Simulation summary

formula	space group	case	method	remark	result
Li₃NbS₄ (lithium niobium sulfide)	P4̄3m	As_{S} center, 6.25% As doping	r2SCAN meta-GGA	-	net spin magnetic moment per cell 0.998 Bohr magnetons; maximum atom-resolved spin moment 0.329 Bohr magnetons
ordered MgS₀.₅Se₀.₅	R3̄m	neutral Va_{Mg} center, calculated in a cell of 28 atoms	r2SCAN meta-GGA	doubtful	net spin magnetic moment per cell 0.249 Bohr magnetons; maximum atom-resolved spin moment 0.035 Bohr magnetons
AlBN₂	P3m1	neutral Va_{B} center, -1% biaxial strain in the (0001) plane, 36-atom supercell	r2SCAN meta-GGA	doubtful	net spin magnetic moment per cell 3 Bohr magnetons
InGa₂AlO₆ (indium gallium aluminum oxide)	R3	neutral Va_{In} center, calculated in a cell of 40 atoms	DFT (PBEsol)	-	net spin magnetic moment per cell 2.999 Bohr magnetons; maximum atom-resolved spin moment 0.398 Bohr magnetons